Calculated properties

[the study of a defect (r2SCAN, along one configuration coordinate)] MgCdBe2S4 [Pc], P_S defect: Huang–Rhys parameter S of the defect center = 7.7, RT width of the acceptor PL band = 0.34 eV
[PBEsol] La5CuSb3 [P6_3/mcm]: magnetization M = 0.00 Bohr magnetons per atom